Calculated properties

According to transition-state theory on HSE06-D3(BJ)//r2SCAN+rVV10, the reaction O-H* + VOCl3 → O-VCl3(OH)* (addition across a double bond) on silanol-terminated SiO$_{2}$(101) in the α-cristobalite structure, α$_{OH}$ = 4.9 OH/nm² (single silanols only) (1.63 nm² cell) (remark: not checked against measurements; a lower path may exist) has a log10 of the rate of crossing the barrier in s⁻¹ (from the gas at 1 Torr, per free site, 100 °C) of -7.3, a log10 of the rate of crossing the barrier in s⁻¹ (from the gas at 1 Torr, per free site, 200 °C) of -5.8, a log10 of the rate of crossing the barrier in s⁻¹ (from the gas at 1 Torr, per free site, 300 °C) of -4.8, a log10 of the rate of crossing the barrier in s⁻¹ (from the gas at 1 Torr, per free site, 400 °C) of -4.1, a log10 of the rate constant of crossing the barrier in s⁻¹ (from the adsorbed state, 100 °C) of -1.7 and a log10 of the rate constant of crossing the barrier in s⁻¹ (from the adsorbed state, 200 °C) of 1.2.

At the optB88-vdW//rev-vdW-DF2 level, the reaction N2H4* → 2 NH2* on Rh(111) precovered with 1.3 hfac per nm² (1.57 nm² cell, hfac: hexafluoroacetylacetonate) (remark: the same calculation in rev-vdW-DF2 missed its lab check on clean surfaces' barriers; any barrier to entering the layer is left out) shows an energy of the transition state relative to the gas-phase reactant of -1.61 eV.

According to r2SCAN+rVV10, Mo(CO)6 on a fluorinated bixbyite Y2O3(111) slab with 3.1 F in bridging sites per nm² (adsorbed without dissociation, 0.52/nm²) (remark: not checked against measurements; a bond of the surface opens) has an adsorption energy (negative if bound) of -1.26 eV.

At the rev-vdW-DF2 level, the band of the N-H stretch of NH bonded to two Si (2 modes per cell) at the reacting site before the step N-H* + Hf(NMe2)4 → N-Hf(NMe2)3* + HNMe2 on (10$\bar{1}$0) face of beta-Si$_{3}$N$_{4}$ carrying 4.5 NH$_{2}$ sites and 4.5 NH sites per nm² (1.3 nm² cell) (remark: not checked against measurements) shows an infrared intensity (per cell, field normal to the surface) of 6.2 km/mol.

According to r2SCAN+rVV10, the band of the twist of BH2 bonded to two Ge (mixed with the wag of H bonded to B and Ge; one mode per cell) at the reacting site after the step B2H6(g) → BH3* + BH3(g) (at two bonded surface atoms (bare Ge and bare Ge)) on otherwise hydrogen-terminated Ge(110) surface (1.4 nm² cell) (remark: the product may have lower forms) has a share of the named motion in the band of 44 %.

At the HSE06 ΔSCF level, a C atom (bonded to 1 C at 1.65 Å and 3 Si at 1.88 to 1.95 Å; 1.2 Å from the defect's centre; 1.3 Å into the 4H-SiC from the interface at the Si face (0001) of 4H-SiC) at a regular C-C bond with added 2 H (charge +2; 0.1 Å into the 4H-SiC from the interface at the Si face (0001) of 4H-SiC) in a stack of SiO2 on the polar faces of 4H-SiC (model 4) (remark: atoms' shifts narrowly missed their lab check; one small model of the interface; a bond of the stack has broken; the named bond stays whole, and another breaks) shows a core-level C 1s binding-energy shift (relative to the same atom without the defect) of 1.11 eV.

According to TASK, an N dangling bond (backed by two Si) with Se in place of the N near the interface of Si3N4 on the polar faces of GaN (2.5 Å into the amorphous Si3N4 from interface 2, the N face, (000-1), of GaN against Si3N4) (remark: one site in one model; the glass itself may hold the carrier; the same calculation in HSE06 missed its lab check) has a transition level above valence band of GaN (+2/+1) of 0.87 eV.

According to r2SCAN meta-GGA, zirconium at the coincidence-lattice interface of iridium (111) with the (0001) face of β-phase Si$_{3}$N$_{4}$ (one solute atom per 1.60 nm², matched at 25:3 surface cells, rotated by 30°, Si3N4 strained by 3.2% and 3.2%) (remark: not checked against measurements; an idealized interface, with no sites tried inside the Si3N4) has a segregation energy from a substitutional site in bulk Ir (negative if bound) (most stable site) of -2.01 eV.

According to r2SCAN meta-GGA, vacancy-mediated migration of Os in molybdenum silicide (Mo$_{3}$Si) (space group No. 223) (on Mo's site, paired with a vacancy of Mo) (remark: not checked against measurements) has a solute-vacancy binding energy (positive if they attract) of 0.46 eV.

At the RPBE on r2SCAN geometries level, vacancy-mediated migration of Rh in molybdenum carbide (MoC) (space group No. 187) (on C's site, paired with a vacancy of C) (remark: not checked against measurements; an upper bound; activation energies built on it missed their lab check) shows a migration barrier (within the (001) plane) of 2.69 eV, a upper bound on the migration barrier (in all three dimensions) of 4.18 eV and a top of the highest hop in which the guest moves (above the lowest guest-vacancy pair) of 1.10 eV.

According to ωB97M-V/SMD//B3LYP-D4, TS4 for the aqueous cleavage of the Si-N bond in the SiF$_{3}$-NHSiH$_{3}$ cluster model of silicon nitride by HF$_{2}$⁻ (6 further explicit waters, etchant at 1 mol/L, associative path; at this point: Si-F forms) has a Si-N Wiberg bond order (bond to the leaving group) of 0.50, an intrinsic atomic orbital charge on the central Si of 1.96 e, an intrinsic atomic orbital charge on the leaving N of -0.94 e and a Si-F Wiberg bond order (forming bond) of 0.11.

At the r2SCAN meta-GGA level, an O atom (bonded to 1 In and 2 Ga; 2.80 Å from the defect) at interstitial H (charge -1; as H on metal; nearest metals Ga at 1.6 Å, In at 2.3 Å, Ga at 3.0 Å, In at 3.1 Å and Ga at 3.2 Å) in amorphous In-Ga oxide (In:Ga = 1:5) (remark: such values missed their lab check; a learned potential made the glass; usually not the lowest form at this charge) shows a quadrupole coupling C_Q of ¹⁷O of 5.92 MHz and a field-gradient asymmetry η of 0.34.

At the r2SCAN meta-GGA level, NiSi (space group Pnma) (MnP-type structure, axes b < a < c, in uniaxial strain normal to (010), lateral lattice held) shows a volume change (at 1.2% tensile strain) of 1.2 %, a volume change (at 3% tensile strain) of 3.0 %, a volume change (at 6% tensile strain) of 6.0 %, a volume change (at 9% tensile strain) of 9.0 % and a volume change (at 12% tensile strain) of 12.0 %.

According to DFT (PBEsol), the band of the scissor of CH2 bonded to C and three Ru (2 modes per cell) at the reacting site after the step ZnEt* → Zn* + Et* (earlier: ZnEt2 dissociates at its bond to Et) on clean Ru(0001) (1.0 nm² cell) (remark: not checked against measurements; the product may have lower forms) has an infrared intensity (per cell, field normal to the surface) of 0.1 km/mol.

According to DFT-LDA, anatase-phase TiO$_{2}$ in which 1 Bi and 1 Ta replace Ti atoms in a cell of 16 formula units (lowest arrangement found, stress-free, space group P1, the ideal anatase cell's axes a ≤ b) (remark: not checked against measurements; the cell is polar, so this may be a frozen ferroelectric's response; includes local shifts around the defects) has an ionic polarization from formal charges of 4.5 μC/cm².

At the level of a mean-field microkinetic model on optB88-vdW//rev-vdW-DF2 (worse than guessing on published processes), thermal ALD of CuAl2 on Al-terminated θ-CuAl2(001) from Cu(P(CH3)3)(acac), then AlH(CH3)2 (doses: 10 Pa for 2 s then 100 Pa for 10 s, with 5 s purges, acac: acetylacetonate) (remark: this model missed its lab check; the precursor already loosens a ligand as it lands; the model has no sink for the precursor's carbon, so any that stays limits growth; saturation is unsure, as dense layers rebuild the surface; the cycles deposit an excess of the co-reactant's metal, with solid Al2O3 favoured; the co-reactant alone keeps depositing its own metal) shows a net Cu growth per cycle (200 °C) of 0.013 atoms/nm².

According to transition-state theory on HSE06-D3(BJ)//r2SCAN+rVV10, the ligand transfer F* + NbCl5 → Cl* + NbFCl4, which hands Cl to a top Li atom (originally bonded to 5 F) on LiF(100) slab (1.18 nm² cell) (remark: r2SCAN+rVV10 missed its lab check on barriers; a higher saddle may lie on the way; a lower path may exist; the products lie above the transition state) has a log10 of the rate constant of crossing the barrier in s⁻¹ (from the adsorbed state, 150 °C) of 2.6, a log10 of the rate constant of crossing the barrier in s⁻¹ (from the adsorbed state, 250 °C) of 4.6 and a log10 of the rate constant of crossing the barrier in s⁻¹ (from the adsorbed state, 350 °C) of 5.9.

According to HSE06 hybrid DFT, C on N's site next to a vacancy of Al in wurtzite AlN (space group P63mc) (net spin 0 μB at charge 0 and 1 μB at charge -1, in a metastable form at charge -1) (remark: it has rearranged away from the named sites; one charge is never the lowest (negative U); the same atoms are lower as another defect; such values missed their lab check) has an emission width at 0 K (hole capture at charge -1) of 0.64 eV.

According to r2SCAN-D4/SMD//B3LYP-D4, the reaction Si(SiH$_{3}$)F$_{2}$-SiH$_{3}$ + F⁻ (Si-Si cleavage, aqueous, Si cluster model) (1 further explicit water, etchant at 1 mol/L, associative path) (remark: this method missed its lab check; no saddle was found, so a constrained structure stands in for it; with so few waters the separated reactants lie too high, so the etchant seems too reactive) has a Gibbs energy of the third transition state relative to the separated reactants (Si-O forms and H transfer, 25 °C) of 10.0 kJ/mol.

According to DD-PBE0 on HSE06 geometries, the complex formed by a La vacancy defect and a N-on-O substitution in hexagonal La$_{2}$O$_{3}$ (charge -3, spin 1/2, on the O site with 6 La at a mean 2.73 Å, about C1 symmetry, nucleus: O with 4 La at 2.36 to 2.44 Å, 4.72 Å from the atom with the most spin) has an isotropic ¹⁷O hyperfine coupling a of -9.52 MHz, an axial ¹⁷O hyperfine coupling b (A∥ = a + 2b) of -3.37 MHz, a quadrupole coupling eQVzz/h of ¹⁷O of -0.36 MHz and a net spin on the atom (in its Voronoi cell) of 0.020 electrons.

At the RPBE level, an ordered alloy with Sb substituting for 1 of 16 Mo atoms in Mo (space group No. 229) (neutral Mo15Sb cell of symmetry Pm-3m, in tension along [100], other stresses relaxed) (remark: not checked against measurements; earlier instabilities weren't tested) shows an ideal tensile strength (first peak of the true stress) of 20.4 GPa, an engineering tensile strain at the peak stress of 12.5 % and a change in the ideal tensile strength from the pure host's of -25.4 %.

At the DD-PBE0 on HSE06 geometries level, the complex formed by a P-on-Si substitution and a N-on-O substitution in zircon (O$_{4}$SiZr) (charge -1, spin 1/2, about C1 symmetry, nucleus: Zr with 8 O at 2.20 to 2.32 Å, with the most spin) (remark: not checked against measurements; this charge is never the stable one) shows a quadrupole coupling eQVzz/h of ⁹¹Zr of -55.9 MHz.

According to r2SCAN+rVV10, the reaction O-SnCl3* + H2O → O-SnCl2(OH)* + HCl (co-reactant's ligand exchange; following O-H* + SnCl4 → O-SnCl3* + HCl; the grafted Sn is bonded to one O and one OH of the surface) on amorphous InGaZnO4 with 6.9 OH per nm² (1.16 nm² cell) (remark: includes a rearrangement of the surface; one patch of a glass that a learned potential made; other bonds change too) has a zero-point correction to the adsorption energy before reaction of 0.08 eV.

According to DD-PBE0 on HSE06 geometries, an Ir-on-Al substitution in α-Al$_{2}$O$_{3}$ (charge -1, spin 1/2, about C1 symmetry, nucleus: O with 3 Al at 1.77 to 1.89 Å and 1 Ir at 2.20 Å, 2.2 Å from the atom with the most spin) has an isotropic ¹⁷O hyperfine coupling a of -103 MHz, an axial ¹⁷O hyperfine coupling b (A∥ = a + 2b) of -16.0 MHz, a quadrupole coupling eQVzz/h of ¹⁷O of 2.22 MHz and a net spin on the atom (in its Voronoi cell) of 0.099 electrons.